First-principles data

Crystal; Space group; Case; Theory; Result
Cr4Al11; P-1; +1.2% uniaxial strain along [100]; PBEsol+DMFT; "largest long-lived d-shell local moment in the paramagnetic state 1.627 μ_B; maximum instantaneous local moment of a d shell 2.515 μ_B"
NbTaAgSb3; I2_12_12_1, No. 24; at the lattice parameters of CuTaNbSb3; DFT-r2SCAN; density of states N(E) averaged over approximately E_F ± 0.4 eV 0.497 states/eV per atom